Calculated properties

Calculations on a (100)-oriented surface of orthorhombic TiVO4 (Cmmm) (9.7 Å film) with PBE yield a work function of 5.85 eV.